According to HSE06@PBE, a nanosheet of Sn<sub>3</sub>SiS<sub>4</sub>Se<sub>4</sub> (remark: doubtful) has an ionization energy of 6.73 eV.
According to HSE06@PBE, a nanosheet of InGaSeTe (R3m, no. 160) (4-layer) (remark: doubtful) has an ionization energy of 5.61 eV.
According to DFT-PBEsol, the TiSnO<sub>4</sub> (100) surface (I-4m2, no. 119) (slab thickness = 3.8 Å) has an ionization energy of 7.77 eV.
At the DFT-r2SCAN level, the ordered Ga<sub>0.5</sub>Al<sub>0.5</sub>As (11-20) surface (P3m1, no. 156) (slab thickness = 4.0 Å) shows an ionization energy of 5.86 eV.
According to DFT-PBE, the ordered Hf<sub>0.5</sub>Ti<sub>0.5</sub>O<sub>2</sub> (100) surface (P2<sub>1</sub>, no. 4) (slab thickness = 14.8 Å) has an ionization energy of 7.28 eV.
According to HSE06@PBE, the Zn<sub>4</sub>S<sub>2</sub>SeTe (010) surface (Cm, no. 8) (slab thickness = 4.0 Å) has an ionization energy of 6.54 eV.
According to HSE06@PBE, a nanosheet of ordered Mg<sub>0.5</sub>Zn<sub>0.5</sub>I<sub>2</sub> (P2/m, no. 10) (1L) has an ionization energy of 6.83 eV.
At the DFT (LDA) level, a nanosheet of HfSSe (P-3m1, no. 164) (4-layer) shows an ionization energy of 5.89 eV.
At the r²SCAN+D3(BJ) level, a (110) slab of aluminum arsenide (AlAs) (thickness ~14 Å, Sb replacing the outermost As atoms) shows an ionization energy of 4.96 eV.
At the DFT-HSE06 level, the LiCuClBr (11-20) surface (P3m1, no. 156) (slab thickness = 7.8 Å) shows an ionization energy of 6.49 eV.
According to revTPSS, the alpha-cristobalite silica (100) surface (P4<sub>1</sub>2<sub>1</sub>2, no. 92) (slab thickness = 10.1 Å) has an ionization energy of 7.08 eV. Experimentally, SiO2 (amorphous) has an ionisation energy of 9.4 eV.
At the DFT (LDA) level, the ordered Cd<sub>0.5</sub>Hg<sub>0.5</sub>Te (11-20) surface (P3m1, no. 156) (slab thickness = 4.6 Å) shows an ionization energy of 5.56 eV.
According to PW91, the HfVO<sub>4</sub> (010) surface (Pc, no. 7) (slab thickness = 4.9 Å) has an ionization energy of 5.17 eV.
According to DFT-PBE, the (010) face of bismuth selenoiodide (BiSeI) (Pnma, no. 62) (slab thickness = 6.3 Å) has an ionization energy of 5.53 eV. In the lab, BiSeI (Pnma) shows an ionisation energy of 6.3 eV (approximate; BiOI contamination observed on sample surface).
At the DFT-PBEsol level, the 2H-gallium phosphide (11-20) surface (slab thickness = 3.9 Å) shows an ionization energy of 5.84 eV. Experiment gives GaP (F-43m) an ionisation energy of 5.83 eV (photothreshold).
According to DFT (LDA), a sheet of SnBiSbTe4 (R3m) (2 layers) (remark: doubtful) has an ionization energy of 5.02 eV.